First-principles data

CdCu2SiSe4 (I-42m) by MACE-MPA-0 (machine-learned potential) → bulk elastic modulus 58 GPa